Computed values

Task: estimate the rev-vdW-DF2 result for the band of the symmetric Mo-O stretch of O bonded to three Mo (mixed with the motion of the slab's own bonds; 8 modes per cell) on Mo(110), with half a layer of O in threefold hollows (2×1) (cell area 1.1 nm²).
Answer: d_avg of the bonds involved in the stretching mode 2.052 Å

Q: What does HSE06 give for a vacancy on the In sublattice in bixbyite In2O3 (Ia-3, #206) (In site, CN = 6 (O), d_avg = 2.19 Å, M = 0 μB (q = -1), 1 μB (q = -2), metastable at q = -1) (remark: one charge is never the lowest (negative U); a lower electronic state was found; the host also self-traps holes; such energies were too low in their lab check)?
A: The vertical valence-band-to-defect transition energy, initial charge -1 is 0.67 eV.

Q: What does transition-state theory on r²SCAN+rVV10 give for the reaction [S]* + HfCp2Cl2 → Cl* + [S]Hf(C5H5)2Cl* (HfCp2Cl2 = dichlorobis(cyclopentadienyl)hafnium) at a full inhibitor layer of butanethiol (bound by BuSH → C4H9* + S* + ½ H2; 2.7 per nm²) on bare W(110) (1.48 nm² cell, gas at 10 Pa) (remark: not checked against measurements; from a constrained structure, not a true saddle; the product can fall back, so it assumes a further step that takes 1 s; the separated products may be too high; with estimated vibrations)?
A: The lg(r_net / s⁻¹) per site, competing pathways excluded, T = 150 °C is -17.5, the lg(r_net / s⁻¹) per site, competing pathways excluded, T = 250 °C is -17.1 and the lg(r_net / s⁻¹) per site, competing pathways excluded, T = 350 °C is -16.7.

Task: estimate the scalar-relativistic r²SCAN result for an isolated neutral O–Cr atom pair (lowest state found, impact parameter b = 0, vs. Ecm) (remark: not checked against measurements).
Answer: minimum interatomic separation R_min in a collision at 1 eV 1.232 Å, minimum interatomic separation R_min in a collision at 3 eV 1.190 Å, minimum interatomic separation R_min in a collision at 10 eV 1.085 Å, minimum interatomic separation R_min in a collision at 30 eV 0.926 Å, minimum interatomic separation R_min in a collision at 100 eV 0.724 Å and minimum interatomic separation R_min in a collision at 300 eV 0.553 Å